First-principles data

We ran GGA-PBEsol on Cs5HBr4 [I4/m] and found that its formation energy is -1.55 eV/atom. We ran HSE06+D3(BJ) on CuC4N2H4Cl2 [C2/m] (at 6 GPa) and found that its largest spin moment on one atom is 0.685 μB. We ran SevenNet-l3i5 (machine-learned potential) on the Ba-Sc-Al compound BaScAl [P4/nmm] (remark: doubtful: it relaxed to a cell whose proportions differ from the given one's by over 8%) and found that its bulk modulus is 27 GPa. When the La-Co-Al compound LaCoAl5 [P4/mmm] (at 6 GPa) is calculated with N12-SX, the density of states within about 0.2 eV of the Fermi level is 0.204 states/eV per atom. We ran GGA-PBEsol on LaYTa2O8 [P2] (+2.4% biaxial strain in the (001) plane) and found that its volume is 13.2 Å³/atom. We ran PBE0+SOC on the Cs-Sr-Bi compound CsSrBi [P4/nmm] and found that its calculated band gap is 1.54 eV. When wurtzite cadmium selenide (+2% biaxial strain in the (10-10) plane, other dimensions held) is calculated with HSEsol (remark: without LO-TO splitting), the highest zone-center phonon frequency is 177 cm-1. When CdMg4S4Se [I-4m2] is calculated with PBEsol+D3, the volume is 23.5 Å³/atom. When Ca2Pd2Zn [Immm] is calculated with SCAN+rVV10, the calculated band gap is 0.00 eV. When Cd4Zn3S6Se [R3m] (-0.5% biaxial strain in the (0001) plane) is calculated with GGA-PBEsol, the lowest optical phonon at the zone centre (negative if imaginary) is 24.35 cm⁻¹. When the scandium indium gallium nitride Sc2In3GaN6 [C2/m] is calculated with DFT-LDA, the calculated smallest direct gap is 1.812 eV. When the hafnium nitride Hf3N [R-3c] is calculated with BLYP, the density of states within about 0.2 eV of the Fermi level is 0.751 states/eV per atom. We ran WC on Sr3NF3 [Pm-3m] and found that its mean electron effective mass is 0.39 m_e. We ran optB88-vdW on the W-Au compound WAu4 [R-3m] (remark: without LO-TO splitting) and found that its highest zone-center phonon frequency is 163 cm-1. We ran r2SCAN meta-GGA on the Hf-Ru-Cd compound Hf3RuCd2 [P4/mmm] and found that its density is 12.15 g/cm³, its mean distance to the nearest neighbour is 2.907 Å, its lattice constant a is 3.209 Å, its lattice constant c is 11.43 Å and its mean distance from the Hf site to its first shell of neighbours is 3.058 Å. When the rhodium palladium arsenide RhPdAs [F-43m] is calculated with HSE06 hybrid DFT, the density of states within about 0.2 eV of the Fermi level is 0.402 states/eV per atom and the mean Fermi velocity is 5.723 10⁵ m/s. We ran SevenNet-l3i5 (machine-learned potential) on the calcium ruthenium lead oxide CaRuPb2O6 [R-3] and found that its lowest optical phonon at the zone centre (negative if imaginary) is 59.84 cm⁻¹. When the Sc-Al-Rh compound ScAlRh2 [Fm-3m] (on the lattice of ScZrRh2) is calculated with HSE06 hybrid DFT, the calculated band gap is 0.00 eV. When InAlBSb3 [P3m1] is calculated with GGA-PBEsol, the lowest optical phonon at the zone centre (negative if imaginary) is 33.20 cm⁻¹. When the Cd-Zr-Ni compound CdZrNi2 [P4/mmm] is calculated with GAM, the density of states within about 0.2 eV of the Fermi level is 0.772 states/eV per atom, the mean Fermi velocity is 3.768 10⁵ m/s, the shear modulus (Hill average) is 51.43 GPa, the Young's modulus (Hill average) is 132.1 GPa, the elastic constant C11 is 146.6 GPa and the elastic constant C12 is 91.30 GPa. We ran r2SCAN meta-GGA on Sc2ZrZn3 [P4/mmm] and found that its volume is 18.4 Å³/atom. When In4NP2As [Pm] is calculated with PET-MAD-S 1.6 (machine-learned potential), the lowest optical phonon at the zone centre (negative if imaginary) is 52.35 cm⁻¹. We ran HISS on the Ti-Mo compound TiMo7 [P4/mmm] (-3% biaxial strain in the (001) plane) and found that its calculated band gap is 0.00 eV. When Ta2Au [Fmmm] is calculated with r2SCAN meta-GGA, the density of states within about 0.4 eV of the Fermi level is 0.621 states/eV per atom.